Calculations on ordered Mg0.6Zn0.4Se0.4Te0.6 (Imm2, #44) (keeping the Cd3Zn2Se2Te3 lattice) with HSE06 yield a calculated band gap of 2.42 eV.